{"formula": "ordered In0.5Ga0.5N", "sg": "P-4m2, #115", "case": "under biaxial strain of +1% in the (110) plane", "xc": "PBEsol", "bulk modulus [GPa]": 153}